Computed values

GaRuLa3 (Fmmm) by PET-MAD-S 1.6 (machine-learned potential) -> bulk elastic modulus 58 GPa
PdRuVSi3 (Pmm2) by MACE-MPA-0 (machine-learned potential) -> bulk elastic modulus 152 GPa
PtNi3Ge4 (Pm) by MACE-MPA-0 (machine-learned potential) -> bulk elastic modulus 124 GPa
LiNaAl2Se4 (I-42m), on the lattice of LiAgAl2Se4 by PET-MAD-S 1.6 (machine-learned potential) -> bulk elastic modulus 47 GPa
Y2LaO4 (Cmcm), at the lattice parameters of LaSc2O4 by r²SCAN -> bulk elastic modulus 274 GPa
PtSi2 (Pnnm) by GGA-PBEsol -> bulk elastic modulus 166 GPa
V2CrMn (Fm-3m) by MACE-MPA-0 (machine-learned potential) -> bulk elastic modulus 230 GPa
Mo2Co4AlTa (P-4m2) by PET-OMat-S (machine-learned potential) -> bulk elastic modulus 185 GPa
Sr2OTe (P4/nmm) by PET-OMAD-S (machine-learned potential) -> bulk elastic modulus 45 GPa
Mn3Ni5 (I4/mmm) by MACE-MPA-0 (machine-learned potential) -> bulk elastic modulus 159 GPa
Ba2SrCaTe4 (P2/m) by PET-OMat-S (machine-learned potential) -> bulk elastic modulus 30 GPa
InPd2Hf (P4/mmm) by MACE-MPA-0 (machine-learned potential) -> bulk elastic modulus 94 GPa
CaSbO3 (C2/m) by r²SCAN -> bulk elastic modulus 146 GPa
Sn3NiRu2 (Cmmm), at the lattice parameters of Fe2NiSn3 by r²SCAN -> bulk elastic modulus 175 GPa
Sc2LaO4 (Cmcm) by r²SCAN -> bulk elastic modulus 170 GPa
Ir7Mo (P-6m2) by r²SCAN -> bulk elastic modulus 368 GPa